Calculated properties

crystal	space group	functional	result
BaCaAs<sub>2</sub>	P-6m2	r²SCAN+rVV10	⟨ω<sub>ph</sub>⟩ 132 1/cm; Debye temp. (from avg. phonon frequency) 253 K; maximum phonon gap 29 1/cm; zero-point energy 24.5 meV atom⁻¹; isochoric specific heat capacity (298 K) 0.293 J/(g K)
Sc2(SeO3)3	P63/m	r2SCAN	Sc-projected ⟨ω<sub>ph</sub>⟩ 281 1/cm; Se-projected ⟨ω<sub>ph</sub>⟩ 265 1/cm; O-projected ⟨ω<sub>ph</sub>⟩ 420 1/cm
Mg<sub>3</sub>FeAl<sub>9</sub>Si<sub>5</sub>	P-62m	r2SCAN	Mg-projected ⟨ω<sub>ph</sub>⟩ 188 1/cm; Fe-projected ⟨ω<sub>ph</sub>⟩ 281 1/cm; Al-projected ⟨ω<sub>ph</sub>⟩ 242 1/cm; Si-projected ⟨ω<sub>ph</sub>⟩ 253 1/cm
Sc<sub>4</sub>Ru<sub>7</sub>Ge<sub>6</sub>	Im-3m	r2SCAN	Sc-projected ⟨ω<sub>ph</sub>⟩ 174 1/cm; Ru-projected ⟨ω<sub>ph</sub>⟩ 164 1/cm; Ge-projected ⟨ω<sub>ph</sub>⟩ 188 1/cm
GdCoSi	P4/nmm	r2SCAN	Gd-projected ⟨ω<sub>ph</sub>⟩ 105 1/cm; Co-projected ⟨ω<sub>ph</sub>⟩ 223 1/cm; Si-projected ⟨ω<sub>ph</sub>⟩ 315 1/cm
Y<sub>4</sub>FeGa<sub>12</sub>	Im-3m	r2SCAN	Y-projected ⟨ω<sub>ph</sub>⟩ 150 1/cm; Fe-projected ⟨ω<sub>ph</sub>⟩ 194 1/cm; Ga-projected ⟨ω<sub>ph</sub>⟩ 136 1/cm
Ba<sub>2</sub>FeScO<sub>5</sub>	P2<sub>1</sub>/m	r²SCAN+U	Ba-projected ⟨ω<sub>ph</sub>⟩ 101 1/cm; Fe-projected ⟨ω<sub>ph</sub>⟩ 288 1/cm; Sc-projected ⟨ω<sub>ph</sub>⟩ 279 1/cm; O-projected ⟨ω<sub>ph</sub>⟩ 358 1/cm
α-strontium phosphate	-	r2SCAN	Sr-projected ⟨ω<sub>ph</sub>⟩ 131 1/cm; P-projected ⟨ω<sub>ph</sub>⟩ 644 1/cm; O-projected ⟨ω<sub>ph</sub>⟩ 484 1/cm
MgHg<sub>2</sub>Te<sub>3</sub>	Cc	r²SCAN+rVV10	Mg-projected ⟨ω<sub>ph</sub>⟩ 227 1/cm; Hg-projected ⟨ω<sub>ph</sub>⟩ 58 1/cm; Te-projected ⟨ω<sub>ph</sub>⟩ 104 1/cm
pyrochlore Y<sub>2</sub>Pt<sub>2</sub>O<sub>7</sub>	-	r2SCAN	Y-projected ⟨ω<sub>ph</sub>⟩ 183 1/cm; Pt-projected ⟨ω<sub>ph</sub>⟩ 203 1/cm; O-projected ⟨ω<sub>ph</sub>⟩ 484 1/cm
ScGa<sub>7</sub>N<sub>8</sub>	Cm	r2SCAN	Sc-projected ⟨ω<sub>ph</sub>⟩ 312 1/cm; Ga-projected ⟨ω<sub>ph</sub>⟩ 236 1/cm; N-projected ⟨ω<sub>ph</sub>⟩ 578 1/cm
hexagonal Tb(OH)3	P63/m	r2SCAN	Tb-projected ⟨ω<sub>ph</sub>⟩ 136 1/cm; O-projected ⟨ω<sub>ph</sub>⟩ 397 1/cm; H-projected ⟨ω<sub>ph</sub>⟩ 1609 1/cm